DFT results

## orthorhombic Ba5In2Sb6 in Pbam, No. 55
r2SCAN + SOC results
energy separation of the spin-split valence bands: 0.00 meV
VB spin-splitting coefficient α: 0.00 eV Å
conduction band spin-splitting energy: 0.00 meV
conduction-band spin-splitting coefficient α: 0.00 eV Å

## monoclinic Na2LiAg3Cl6 in C2/m, No. 12
r2SCAN + SOC results
energy separation of the spin-split valence bands: 0.00 meV
VB spin-splitting coefficient α: 0.00 eV Å
conduction band spin-splitting energy: 0.00 meV
conduction-band spin-splitting coefficient α: 0.00 eV Å